{"compound": "Gd(OH)Se", "space_group": "P21/m", "method": "DFT-r2SCAN", "largest site-resolved magnetic moment [Bohr magnetons]": 6.89, "magnetization [T]": 0.00, "energy gain of the FM state over the most stable alternative spin configuration [meV per magnetic atom]": -3}
{"compound": "EuHg4P12Te", "space_group": "P-6", "method": "r2SCAN+rVV10", "remark": "the magnetic order is undecided", "largest site-resolved magnetic moment [Bohr magnetons]": 6.84, "magnetization [T]": 0.20, "abs(P(E_F)) [%]": 73, "energy gain of the FM state over the most stable alternative spin configuration [meV per magnetic atom]": 0.0}
{"compound": "CoSiN2", "space_group": "I-42d", "method": "HSE06+D3", "largest site-resolved magnetic moment [Bohr magnetons]": 2.40, "magnetization [T]": 0.00, "energy gain of the FM state over the most stable alternative spin configuration [meV per magnetic atom]": -133}
{"compound": "Zn23TiSe24", "space_group": "P3m1", "method": "r2SCAN+rVV10", "remark": "the magnetic order is undecided", "largest site-resolved magnetic moment [Bohr magnetons]": 1.43, "magnetization [T]": 0.02}
{"compound": "NaCo2O4", "space_group": "R-3m", "method": "DFT-r2SCAN", "remark": "the magnetic order is undecided", "largest site-resolved magnetic moment [Bohr magnetons]": 0.43, "magnetization [T]": 0.00, "abs(P(E_F)) [%]": 0.00, "energy gain of the FM state over the most stable alternative spin configuration [meV per magnetic atom]": -0.6, "experiment": "Na0.5CoO2 (alloy, Pmmn): ordered moment = 0.34 μB (for Co, Co1 site (larger moment), low temperature, neutron diffraction)"}
{"compound": "Mg12FeO13", "space_group": "R-3", "method": "r2SCAN+U", "remark": "the magnetic order is undecided", "largest site-resolved magnetic moment [Bohr magnetons]": 3.44, "magnetization [T]": 0.19, "energy gain of the FM state over the most stable alternative spin configuration [meV per magnetic atom]": -1}
{"compound": "Fe2Co3Ga", "space_group": "P-3m1", "method": "DFT-r2SCAN", "largest site-resolved magnetic moment [Bohr magnetons]": 3.04, "magnetization [T]": 1.70, "abs(P(E_F)) [%]": 68, "energy gain of the FM state over the most stable alternative spin configuration [meV per magnetic atom]": 108}
{"compound": "Zn15Ni13Co2O30(OH)2", "space_group": "Cm", "method": "r2SCAN+U", "remark": "the magnetic order is undecided", "largest site-resolved magnetic moment [Bohr magnetons]": 2.46, "magnetization [T]": 0.54, "abs(P(E_F)) [%]": 100, "energy gain of the FM state over the most stable alternative spin configuration [meV per magnetic atom]": 1}